First-principles data

## VNiIrPt [Pmmm]
PBEsol+SOC results
electronic DOS in a window of about ±0.2 eV centered on the Fermi energy: 1.069 states/eV per atom
largest on-site spin moment: 0.378 μ_B
maximum absolute site-resolved orbital moment m$_{orb}$: 0.017 μ_B

## yttrium oxyselenide [P$\bar{3}$m1], under uniaxial strain of -2% in the [11$\bar{2}$0] direction
PET-OMAD-S (machine-learned potential) results
orientation-averaged phonon thermal conductivity at 300 K: 15.10 W/mK
lattice thermal conductivity perpendicular to the c axis at 300 K: 16.05 W/mK
lattice thermal conductivity parallel to c (300 K): 13.22 W/mK
mean κ$_{lat}$ of the monoisotopic crystal at T = 300 K: 15.68 W/mK